Simulation summary

1. Si3Ge (P-4m2) with B on 12.5% of the Ge sites (1.5×10²¹ cm⁻³), ordered alloy, periodic array of neutral dopants, at the undoped r2SCAN lattice, no spin-orbit coupling: HSE06 on r2SCAN geometries (remark: this method missed its lab check) theoretical change in E_g with doping (host-like valence edge to host-like conduction edge) -0.028 eV
2. single-layer NbOCl2 with the NbOI2-type structure, at +4% biaxial strain, in a form with the cell's two metals shifted opposite ways, on the polar form's lattice: r2SCAN (remark: not checked against measurements) energy referenced to the polar configuration 19.31 meV per 8-atom cell